HSE06 run on Rb1 S2 Y1 in R-3m finished: theoretical lowest direct bandgap = 4.02 eV, calculated density = 3.62 g/cm3
r²SCAN run on CrCuGa in P63/mmc finished: G = 73 GPa, Young's modulus = 182 GPa